Simulation summary

Compound & Symmetry & Case & Theory & Remark & Result \\
\hline
Cl substituting for one Ti atom 2.8 Å beneath the Si/Ti-terminated (131) surface of C54 TiSi$_{2}$ & - & axes a < b < c, Cl relaxes off the site & r²SCAN+rVV10 on rescaled rev-vdW-DF2 geometries & the same calculation in rev-vdW-DF2 missed its lab check on pure metals; metastable, as a structure with a displaced host atom lies over 1 eV lower & substitution energy (Cl taken from gaseous HCl minus ½ H2, Ti returned to solid Ti) 5.29 eV \\
Ag ad-cluster of 5 atoms on Ag(111) & - & lowest heaped or upright form & r²SCAN+rVV10 & - & shortest Ag-Ag distance within the cluster 2.74 Å; shortest distance to a surface Ag atom 2.74 Å; net Bader charge on the cluster 0.00 e; net Hirshfeld spin moment on the cluster 0.0 μB; adhesion energy against the free cluster frozen in this shape (positive if bound) 6.81 eV \\
W (110), bare & - & reaction Ru(tmm)(CO)3 → C7H5O3Ru* + H* (by C-H scission; Ru(tmm)(CO)3 = tricarbonyl(trimethylenemethane)ruthenium) at a full inhibitor layer of butanethiol (bound by BuSH → C4H9* + S* + ½ H2; 2.7 per nm²), less one molecule per cell,, 1.48 nm² cell & optB88-vdW//r²SCAN+rVV10 & not checked against measurements; a lower path may exist; other bonds change too; the inhibitors move aside, over an unknown barrier; the top may be a constrained point on the way into the layer & transition-state energy (relative to the separated reactants) -1.18 eV; shift of the transition-state energy by the inhibitor (inhibited less uninhibited surface, each at its best site) 3.41 eV \\
amorphous SiO2 with one OH group to six Si (modelled as Si36O75H6) & - & reaction Si-OH + HF → Si-F + H2O of one molecule with one Si-OH bond, at one 1.62 Å bond picked for a low transition state, with the attacked Si bonded to 4 O, and the leaving O to 1 H and 1 Si at an angle of 118° to the bond & r²SCAN+rVV10 & the glass is a bond-switching model; the highest of 2 saddles & theoretical gap of the cell at Γ (at the transition state) 6.15 eV \\
Mo self-diffusion along the coincidence interface of Mo(110) with N-terminated wurtzite AlN(000-1) & - & matched at 6:5 surface cells, rotated by 19.5°, AlN strained by 1.4% and -0.6% & r2SCAN & this method missed its lab check; an idealized interface & activation energy including any defect formation (along [-111]) 2.00 eV; activation energy including any defect formation (along [1-12]) 2.00 eV; activation energy in the easiest direction minus the bulk's -2.42 eV \\
bare Cu(111) & - & tricarbonyl(2,3-dimethylbutadiene)ruthenium adsorbed on a full inhibitor layer of butanethiol (bound by BuSH → C4H9S* + ½ H2; 6.1 per nm²), 1.48 nm² cell, gas at 10 Pa & transition-state theory on r²SCAN+rVV10 & not checked against measurements; with estimated vibrations & log10 of the equilibrium fractional coverage by the intact molecule, ignoring reactions (250 °C) -11.5 \\
dissociation of CH$_{4}$* into CH$_{3}$* and H* on N-terminated ε-TaN(10$\bar{1}$1) & - & - & optB88-vdW//rev-vdW-DF2 & not checked against measurements & reaction energy (each species adsorbed separately) -0.85 eV \\
gas-phase reaction MoOCl4 + NH3 → MoOCl3(NH2) + HCl & - & - & ωB97M-V//PBE0-D3(BJ) & not checked against measurements & reaction enthalpy at 298 K 18.5 kJ/mol; Gibbs energy of reaction at 298 K and 1 bar 14 kJ/mol; Gibbs energy of reaction at 500 K and 1 bar 10 kJ/mol; Gibbs energy of reaction at 700 K and 1 bar 7 kJ/mol \\
gaseous FeBr2(CO)2 & - & name: dibromodicarbonyliron & ωB97X-D3(BJ) & - & Hirshfeld charge on the Fe atom 0.23 e; Hirshfeld charge on each Br atom -0.26 e; Hirshfeld charge on each carbonyl ligand 0.15 e; Hirshfeld spin population on the Fe atom 3.53; Hirshfeld spin population on each Br atom 0.20; Hirshfeld spin population on each carbonyl ligand 0.04 \\
reaction IrCp(CO)2* + O* → Ir(CO)2* + cyclo[CH(O)CHCHCHCH]* on Ir(111) & - & - & RPBE//rev-vdW-DF2 & the saddle is only one stage's, and another may be higher; DFT didn't follow the whole path & activation barrier from the separately adsorbed reactants 1.31 eV \\
SrPdGa3 & Cmcm & r2SCAN structure, axes c < a < b & HSE06 + Boltzmann transport with a constant mean free path & the same calculation in r2SCAN missed its lab check; a component's sign depends on the scattering that is assumed & ordinary weak-field Hall coefficient at 295 K (negative if electron-like) (field along a) -0.118 ×10⁻¹⁰ m³/C; ordinary weak-field Hall coefficient at 295 K (negative if electron-like) (field along b) 0.471 ×10⁻¹⁰ m³/C; ordinary weak-field Hall coefficient at 295 K (negative if electron-like) (field along c) -5.89 ×10⁻¹⁰ m³/C; ordinary weak-field Hall coefficient at 295 K (negative if electron-like) (averaged over directions) -1.84 ×10⁻¹⁰ m³/C \\
amorphous InGaZnO4 (cooled at 3 K/ps) & - & O atom (bonded to 2 Ga and 2 Zn; 2.83 Å from the defect) at an O vacancy holding one H (charge +1; as H on metal; the missing O was bonded to 2 In, 1 Ga and 1 Zn; nearest metals In at 2.1 Å, Zn at 2.2 Å, Ga at 2.2 Å, In at 2.8 Å and Ga at 3.3 Å) & LAK on r²SCAN geometries & such values missed their lab check; a learned potential made the glass; includes a lasting rearrangement of the glass & quadrupole coupling C_Q of ¹⁷O 2.92 MHz \\